{"formula": "N2H4 adsorbed on bare Ti(0001)", "case": "coverage 0.84 per nm², intact", "xc": "vdW-DF2", "remark": "at best metastable, as a reacted form is lower in r2SCAN+rVV10", "shortest interfacial N-Ti bond, adsorbate N to substrate Ti [Å]": 2.32}